* monoclinic HfO$_2$, silicon-on-hafnium substitution (SiHf), charge 0, C1 symmetry, local vibrational mode: the highest of 2, mainly a stretch of O-Si: r2SCAN meta-GGA fraction of the mode's kinetic energy on one O atom 1.64 Å from the defect Si atom 0.74, proportion of the vibrational mode's kinetic energy localised on the silicon of the defect 0.17, fraction of the mode's kinetic energy on one O atom 1.72 Å from the defect Si atom 0.04
* alpha-Al$_2$O$_3$, hydrogen-fluorine pair (H$_{i}$–F$_{O}$), charge 0, C1 symmetry, local vibrational mode: the 2nd highest of 3: r2SCAN meta-GGA proportion of the vibrational mode's kinetic energy localised on the hydrogen of the defect 0.93, inclination to the c axis of the motion of the hydrogen atom in the defect 76 degrees
* GaN, hydrogen-boron pair (H$_{i}$–B$_{Ga}$), charge +1, Cs symmetry, local vibrational mode: the 13th highest of 13, in a phonon gap: r2SCAN meta-GGA proportion of the vibrational mode's kinetic energy carried by an N neighbour 1.52 Å away from the B of the defect (greatest share of 3 such neighbours) 0.30, proportion of the vibrational mode's kinetic energy localised on the boron of the defect 0.19, fraction of the mode's kinetic energy on an N atom 1.52 Å from the defect's B (2nd largest fraction among 3 such atoms) 0.14, fractional contribution to the mode's kinetic energy from the 3rd largest contributor of 3 nitrogen atoms 1.52 Å from the defect's boron 0.14
* monoclinic ZrO$_2$, nitrogen-on-oxygen substitution (NO), charge +4, at a 3-fold site of O, C1 symmetry, local vibrational mode: the highest of 2: r2SCAN meta-GGA proportion of the vibrational mode's kinetic energy localised on the nitrogen of the defect 0.61, fraction of the mode's kinetic energy on one O atom 1.35 Å from the defect N atom 0.25, fraction of the mode's kinetic energy on one O atom 1.37 Å from the defect N atom 0.14